Calculated properties

formula  space group  system  theory  remark  result
amorphous In-Ga-Zn oxide (In:Ga:Zn = 3:2:1)  -  In atom (bonded to 6 O; to 5 O without the defect; 2.59 Å from the defect) at interstitial H (charge -1; as a hydroxyl; nearest metals In at 2.5 Å, In at 2.6 Å, Ga at 2.6 Å, In at 2.6 Å and In at 2.8 Å)  HSE06 on r²SCAN geometries  such values missed their lab check, which had only other elements; a learned potential made the glass; it may ionize in a larger cell; metals trap two of the electrons, and in HSE06 such forms are almost never as stable as charge +1  QCC C_Q for In-115 222 MHz
gaseous MoO2Me  -  name: methyldioxomolybdenum  binary-encounter-Bethe (BEB) theory on G0W0 levels//ωB97X-D3(BJ)  not checked against measurements  maximum total electron ionization cross section σ_max 11.2 Å²; electron energy at the ionization cross section maximum 83 eV
CH3OH* → CH3* + OH* over Ir(111) precovered with acetylacetonate at 1.9 nm⁻²  -  1.61 nm² cell, acac: acetylacetonate  harmonic transition-state theory on r²SCAN+rVV10//rev-vdW-DF2  the same calculation in rev-vdW-DF2 missed its lab check on clean surfaces' barriers; the barrier may be too high, as the path starts above the reactants' lowest state; only an estimate, as no saddle converged  log10 of the forward rate constant in s⁻¹ at 200 °C -9.0; log10 of the forward rate constant in s⁻¹ at 300 °C -5.1; log10 of the forward rate constant in s⁻¹ at 400 °C -2.3; log10 of the backward rate constant in site⁻¹ s⁻¹ at 300 °C and unit coverages -7.8; log10 γ (reaction probability per gas-phase collision with the surface, no blocking by the layer, 300 °C) -13.9
gaseous TeI  -  name: tellurium monoiodide  G0W0@ωB97X-D3(BJ)//ωB97X-D3(BJ)  not checked against measurements  vertical ionization energy from occupied level 1 (counted from the HOMO, degenerate levels as one) 8.1 eV; vertical ionization energy from occupied level 2 (counted from the HOMO, degenerate levels as one) 8.4 eV; vertical ionization energy from occupied level 3 (counted from the HOMO, degenerate levels as one) 9.1 eV; vertical ionization energy from occupied level 4 (counted from the HOMO, degenerate levels as one) 10.4 eV; vertical ionization energy from occupied level 5 (counted from the HOMO, degenerate levels as one) 10.8 eV; vertical ionization energy from occupied level 6 (counted from the HOMO, degenerate levels as one) 11.2 eV
Zr2Si (zirconium silicide)  I4/mcm  random distribution of zirconium vacancies, 6.2 defects per 100 total sites or 9% of Zr sites, initial moments parallel, no phonons, isotropic average, spin-up and spin-down conductivities summed  LDA + Kubo-Greenwood on PBEsol geometries  spin mixing could raise it; from only one cell; not fully relaxed; relaxed without spin  residual resistivity ρ_0 133 μΩ-cm; specific residual resistivity of the defects ρ_0/c 21 μΩ cm per % of sites
bare (110) facet of GaSb  -  etch step (*Sb)2(*SbCl)GaCl → the surface without it + GaCl(g) (GaCl leaving; once the site has reacted with 1 Cl2), 1.58 nm² supercell  HSE06-D3(BJ)//r²SCAN+rVV10  not checked against measurements  reaction energy with the separated products as the final state 2.24 eV; energy to desorb the gaseous product 1.17 eV
ordered Hf0.5Zr0.5O2  Pc  tantalum atom occupying a hafnium lattice site complexed with interstitial hydrogen, spin magnetic moments of 1 and 0 μB in charge states +1 and 0, respectively, metastable in charge state +1  DFT (r2SCAN)  one charge is never the lowest (negative U); one vibration describes it poorly; from an extrapolated curve; such values missed their lab check  Huang–Rhys factor S for relaxation in charge state 0 from the geometry of charge state +1 47
Ti-for-Rh substitution at the coincidence-site-lattice interface of RhAl(110) with O-terminated α-quartz SiO2(0001)  -  area per solute 1.25 nm², supercell with 10:6 surface cells, rotation angle 0°, in-plane strains in SiO2 of 0.9% and -1.1%  DFT (PBEsol)  not checked against measurements; an idealized interface, with no sites tried inside the SiO2; the partner has distorted  minimum segregation energy over all sites, relative to a substitutional site in bulk RhAl (negative if bound) -4.90 eV